Simulation summary

Na2CuF4 (sodium copper fluoride) (P2_1/c), ε_biax = +2.4% in the (010) plane, all other strains zero
functional: r²SCAN
largest spin moment on one atom: 0.756 μB

GaAlNBi (Pmn2_1)
functional: GAM
remark: doubtful: it includes the strain energy of another functional's geometry
formation energy: 0.34 eV/atom